Calculated properties

Task: estimate the SevenNet-0 (machine-learned potential) result for Co1 Sb1 Te1 (P213, No. 198).
Answer: shear modulus (Hill average) 31.59 GPa, Young's modulus (Hill average) 85.69 GPa, elastic constant C11 143.6 GPa, elastic constant C12 77.09 GPa, elastic constant C44 30.52 GPa and highest zone-centre vibration of the computed cell 174.3 cm⁻¹

Task: estimate the DSH result for Be1 Se1 Te2 Zn2 (P3m1, No. 156).
Answer: calculated band gap 2.21 eV

Task: estimate the r2SCAN+D3(BJ) result for Te2 Zr1 (R-3m, No. 166) (-1% equibiaxial strain in (0001)).
Answer: volume 31.5 Å³ per atom

Q: What does PET-OMAD-S (machine-learned potential) give for Al1 C2 Mo1 Nb2 (P63mc, No. 186)?
A: The elastic constant C44 is 147.9 GPa, the Poisson's ratio (Hill average) is 0.251, the longitudinal speed of sound in a polycrystal is 6.994 km/s, the transverse speed of sound in a polycrystal is 4.030 km/s and the elastic Debye temperature is 569.5 K.

Task: estimate the HSEsol result for CrAu4 (C2/m).
Answer: calculated band gap 0.00 eV

Q: What does PET-MAD-S 1.6 (machine-learned potential) give for Hf1 Mo2 N4 Zr1 (P2/m, No. 10)?
A: The bulk modulus is 276 GPa.

Task: estimate the DD-r2SCANH result for K1 S2 Se1 Sn1 (P1, No. 1).
Answer: calculated band gap 2.84 eV

Q: What does PBEsol give for Mg1 S1 Se4 Zn4 (I-4m2, No. 119) (remark: without LO-TO splitting)?
A: The top optical phonon is 342 cm⁻¹.